Calculations on the N-Y pair (N_O–Y_Ti) in anatase TiO2 (global-minimum configuration found for each charge state) with HSE06 (remark: an unsure charge correction; the pair may not be bound; the supercell may bias an open shell's anisotropy; its two charges lie on unlike sites or axes; not checked against measurements) yield a thermodynamic transition level ε(+1/-2) relative to the valence band maximum at a hydrostatic volumetric strain of +1.5% of 2.471 eV, a defect level E(+1/-2) − Ev, (001) biaxial strain of +2% of 2.392 eV and a CTL (+1/-2) from the valence band edge at +1% strain, [100] uniaxial loading, most favourable orientation of 2.446 eV.
Calculations on an In atom (bonded to 5 O; 3.66 Å from the defect) at an O vacancy holding one H (charge +1; as H on metal; the missing O was bonded to 2 In and 2 Zn; nearest metals In at 1.9 Å, Zn at 2.0 Å, Zn at 2.4 Å, In at 2.6 Å and Ga at 3.5 Å) in amorphous 5:1:3 indium-gallium-zinc oxide with LAK on r2SCAN geometries (remark: such values missed their lab check, which had only other elements; a learned potential made the glass) yield a ¹¹⁵In quadrupolar coupling constant C_Q of -267 MHz.